r2SCAN+rVV10 run on rhombohedral TaSbN2 (R-3m) finished: width of the spectral range with hyperbolic behavior = 0.00 eV, C* = 9, L* = 73, CIELAB red–green component = 9, b* component in CIE L*a*b* color space = 4, lowest plasma energy ħω_p over all polarisations = 3.01 eV
r2SCAN+D4 run on Y2NH2 (P-3m1) finished: width of the spectral range with hyperbolic behavior = 0.00 eV, C* = 2, L* = 54, CIELAB red–green component = 2, b* component in CIE L*a*b* color space = 1, lowest plasma energy ħω_p over all polarisations = 3.51 eV
r²SCAN run on trigonal Co2FeSi6 (P-3m1) finished: width of the spectral range with hyperbolic behavior = 0.00 eV, C* = 20, L* = 63, CIELAB red–green component = 20, b* component in CIE L*a*b* color space = 3, lowest plasma energy ħω_p over all polarisations = 4.33 eV
r2SCAN+rVV10 run on trigonal Sb2Te (P-3m1) finished: width of the spectral range with hyperbolic behavior = 0.00 eV, C* = 2, L* = 88, CIELAB red–green component = 0.00, b* component in CIE L*a*b* color space = -1, lowest plasma energy ħω_p over all polarisations = 3.77 eV
r²SCAN run on orthorhombic Ga3Pt2Ge (Pnma) finished: width of the spectral range with hyperbolic behavior = 0.00 eV, C* = 14, L* = 81, CIELAB red–green component = 5, b* component in CIE L*a*b* color space = 13, lowest plasma energy ħω_p over all polarisations = 6.04 eV
r2SCAN+rVV10 run on trigonal InSb10Te (P3m1) finished: width of the spectral range with hyperbolic behavior = 0.00 eV, C* = 5, L* = 86, CIELAB red–green component = -2, b* component in CIE L*a*b* color space = -4, lowest plasma energy ħω_p over all polarisations = 2.16 eV
r2SCAN+rVV10 run on trigonal Sn5InSb6 (P3m1) finished: width of the spectral range with hyperbolic behavior = 0.00 eV, C* = 1, L* = 93, CIELAB red–green component = -1, b* component in CIE L*a*b* color space = 0.0, lowest plasma energy ħω_p over all polarisations = 3.21 eV
r²SCAN run on Cu2In9O2N6 (I-4m2) finished: width of the spectral range with hyperbolic behavior = 0.18 eV, C* = 6, L* = 55, CIELAB red–green component = 4, b* component in CIE L*a*b* color space = 4, lowest plasma energy ħω_p over all polarisations = 1.26 eV